| Crystal | Space group | System | Functional | Remark | Energy of formation [eV per atom] | experimental value |
|---|---|---|---|---|---|---|
| RbTlIn2I2Cl2 | P2/m, monoclinic | - | optB88-vdW | - | -1.20 | - |
| NbWSnS6 | Cm | sheet, 1 layer | r2SCAN+D3(BJ) | - | -0.68 | - |
| V-W compound V4W5 | I4/mmm, tetragonal | - | DFT-LDA | doubtful: it includes the strain energy of another functional's geometry | -0.07 | - |
| TaMn2S6 | C2/m | sheet, 1 layer | rVV10 | - | -0.77 | - |
| SiBiTe3 | P-31m, trigonal | - | r2SCAN+rVV10 | doubtful: it includes the strain energy of another functional's geometry | -0.22 | - |
| niobium telluride Nb2Te | C2/m, monoclinic | - | SevenNet-l3i5 (machine-learned potential) | - | -0.27 | - |
| Ru-Co-Cu compound RuCoCu2 | P4/mmm, tetragonal | - | DFT (PBEsol) | - | 0.30 | - |
| Mg-Ga compound Mg2Ga | P-62m, hexagonal | - | r2SCAN meta-GGA | - | -0.15 | Mg2Ga (P-62c): formation enthalpy = -27.2 kJ/mol (derived from measured fusion and liquid mixing enthalpies, fusion and mixing calorimetry) |